Formula & Space group & System & experimental value & Method & Result \\
\hline
TlSr2IO6 & R3 & - & - & DFT-r2SCAN & mean Bader basin volume (Tl) 28.8 Å³; mean Bader basin volume (Sr) 18.1 Å³; mean Bader basin volume (I) 8.7 Å³; mean Bader basin volume (O) 16.2 Å³ \\
MgCdTe2 & Pmc21 & - & - & GW (G0W0@r2SCAN) & calculated band gap 2.89 eV \\
Sr2NI & P6_3/mmc & - & - & r2SCAN+rVV10 & electron mass (in the ab plane) 0.55 m_e; electron mass (along c) 0.97 m_e \\
K3VO4·7H2O & P2_1 & - & - & DFT-r2SCAN & energy above hull 0.0 meV/atom; cohesive energy 3.89 eV/atom; density 1.95 g/cm³ \\
CsCl-type HfCo & - & - & - & DFT-r2SCAN & magnetisation 0.35 T; spin polarisation at Fermi level 63 % \\
Y2TaRuSi2 & P-4m2 & - & - & DFT-r2SCAN & nearest neighbours (Ru–Si) 2.60 Å; nearest neighbours (Ta–Si) 2.60 Å; nearest neighbours (Y–Si) 2.94 Å \\
KFeAlH6 & P312 & - & - & DFT-r2SCAN & electrons per atom (filled shells, H 1s) 1.2; band centre from the valence band top (filled shells, H 1s) -4.17 eV \\
Ba3Ag2Sn9 & Immm & 119Sn Mössbauer effect & - & DFT-r2SCAN & mean isomer shift against CaSnO3 or SnO2 2.41 mm/s \\
Rb5InPb8 & R-3m & - & - & DFT-r2SCAN & mean Bader basin volume (Rb) 32.5 Å³; mean Bader basin volume (In) 31.9 Å³; mean Bader basin volume (Pb) 46.2 Å³ \\
ZnSe3O9 & Cc & - & - & r2SCAN shifted to the HSE06 gap & refractive index at 589 nm (nearly perpendicular to the bc plane) 1.76; refractive index at 589 nm (along b) 1.87; refractive index at 589 nm (at 6° from c) 1.88 \\
RbAmS4 & P4/nbm & - & - & r2SCAN+rVV10 & mean Bader basin volume (Rb) 27.7 Å³; mean Bader basin volume (Am) 19.4 Å³; mean Bader basin volume (S) 25.0 Å³ \\
Te2I2Br2 & P1 & - & - & r2SCAN+rVV10 & energy above hull 63 meV/atom; cohesive energy 1.98 eV/atom; density 4.98 g/cm³; formation energy with spin-orbit coupling -0.161 eV/atom \\
Fe3ZnC & R-3m & - & - & DFT-r2SCAN & mean Bader basin volume (Fe) 11.2 Å³; mean Bader basin volume (Zn) 13.9 Å³; mean Bader basin volume (C) 9.2 Å³ \\
HfNb6Sn6 & P6/mmm & - & - & DFT-r2SCAN & plasma frequency 2.82 eV; rms Fermi velocity 3.91 ×10⁵ m/s; resistivity times mean free path 26.3 ×10⁻¹⁶ Ω m²; lowest plasma frequency 2.70 eV; highest plasma frequency 2.88 eV; resistivity times mean free path along best axis 25.6 ×10⁻¹⁶ Ω m² \\
CsLi2I2Cl & Cmcm & - & - & r2SCAN+rVV10 & electrons per atom (filled shells, Cs 5p) 6.0; band centre from the valence band top (filled shells, Cs 5p) -7.13 eV; electrons per atom (filled shells, I 5p) 5.7; band centre from the valence band top (filled shells, I 5p) -0.84 eV; electrons per atom (filled shells, Cl 3p) 5.8; band centre from the valence band top (filled shells, Cl 3p) -2.73 eV \\
manganite (MnO(OH)) & - & - & refractive index 2.25 (manganite, at 589 nm), size of the birefringence 0.28 (manganite, at 589 nm) & r2SCAN+U shifted to the HSE06 gap & refractive index at long wavelengths 2.10; electronic permittivity 4.39; refractive index at 589 nm 2.18; birefringence at long wavelengths 0.258; birefringence at 589 nm 0.283; Abbe number 16 \\